Simulation summary

Crystal & Space group & Theory & Result \\
\hline
CaFe2(P2O7)2 & P-1 & r2SCAN+U & mean Bader charge on calcium atoms 1.71 e; mean Bader charge on iron atoms 2.07 e; mean Bader charge on phosphorus atoms 3.89 e; mean Bader charge on oxygen atoms -1.53 e \\
Ti2V3Al3 & Pmmm & DFT (r2SCAN) & mean Bader charge on titanium atoms 0.90 e; mean Bader charge on vanadium atoms -0.04 e; mean Bader charge on aluminum atoms -0.57 e \\